[r2SCAN+rVV10] AsI3 (R-3), at 300 K: lattice thermal conductivity within one 100 nm grain (a) = 0.63 W/(m K), lattice thermal conductivity within one 100 nm grain (b) = 0.63 W/(m K), lattice thermal conductivity within one 100 nm grain (c) = 0.29 W/(m K)
[r2SCAN+rVV10] CoCrSe2 (Pmm2), at 600 K (remark: metallic, and in good metals electrons carry most of the heat; the lattice part leaves out scattering by electrons, so may be too high): lattice thermal conductivity within one 100 nm grain (a) = 3.9 W/(m K), lattice thermal conductivity within one 100 nm grain (b) = 4.0 W/(m K), lattice thermal conductivity within one 100 nm grain (c) = 0.54 W/(m K)
[r2SCAN+U] Sm2NiMnO6 (P2_1/c), at 300 K: lattice thermal conductivity within one 100 nm grain (a) = 4.1 W/(m K), lattice thermal conductivity within one 100 nm grain (b) = 3.6 W/(m K), lattice thermal conductivity within one 100 nm grain (c) = 4.3 W/(m K)
[r2SCAN+rVV10] CuPS4 (C2/c), at 300 K: lattice thermal conductivity within one 100 nm grain (a) = 4.8 W/(m K), lattice thermal conductivity within one 100 nm grain (b) = 0.44 W/(m K), lattice thermal conductivity within one 100 nm grain (c) = 0.60 W/(m K)
[r2SCAN+U] MgMnAsO6 (P-31c), at 300 K (remark: metallic, and in good metals electrons carry most of the heat; the lattice part leaves out scattering by electrons, so may be too high): lattice thermal conductivity within one 100 nm grain (a) = 7.2 W/(m K), lattice thermal conductivity within one 100 nm grain (b) = 7.2 W/(m K), lattice thermal conductivity within one 100 nm grain (c) = 3.3 W/(m K)
[r2SCAN+rVV10] Mg4Te3S (Pmm2), at 300 K: lattice thermal conductivity within one 100 nm grain (a) = 5.3 W/(m K), lattice thermal conductivity within one 100 nm grain (b) = 3.6 W/(m K), lattice thermal conductivity within one 100 nm grain (c) = 3.0 W/(m K)
[r2SCAN+rVV10] K6InTe4Cl (P6_3mc), at 300 K: lattice thermal conductivity within one 100 nm grain (a) = 0.34 W/(m K), lattice thermal conductivity within one 100 nm grain (b) = 0.34 W/(m K), lattice thermal conductivity within one 100 nm grain (c) = 0.30 W/(m K)
[r2SCAN+rVV10] KLaSiSe4 (P2_1), at 600 K: lattice thermal conductivity within one 100 nm grain (a) = 0.45 W/(m K), lattice thermal conductivity within one 100 nm grain (b) = 0.43 W/(m K), lattice thermal conductivity within one 100 nm grain (c) = 0.28 W/(m K)
[r2SCAN meta-GGA] KY2CuS4 (Cmcm), at 300 K: lattice thermal conductivity within one 100 nm grain (a) = 3.4 W/(m K), lattice thermal conductivity within one 100 nm grain (b) = 1.5 W/(m K), lattice thermal conductivity within one 100 nm grain (c) = 1.7 W/(m K)
[r2SCAN+rVV10] BaGa2GeSe6 (P1), at 300 K: lattice thermal conductivity within one 100 nm grain (a) = 0.66 W/(m K), lattice thermal conductivity within one 100 nm grain (b) = 0.68 W/(m K), lattice thermal conductivity within one 100 nm grain (c) = 0.63 W/(m K)
[r2SCAN meta-GGA] γ0-Li2ZnSiO4, at 600 K: lattice thermal conductivity within one 100 nm grain (a) = 3.5 W/(m K), lattice thermal conductivity within one 100 nm grain (b) = 3.0 W/(m K), lattice thermal conductivity within one 100 nm grain (c) = 3.4 W/(m K)
[r2SCAN meta-GGA] BaSr2MgSi2O8 (P-3m1), at 600 K: lattice thermal conductivity within one 100 nm grain (a) = 1.5 W/(m K), lattice thermal conductivity within one 100 nm grain (b) = 1.5 W/(m K), lattice thermal conductivity within one 100 nm grain (c) = 1.5 W/(m K)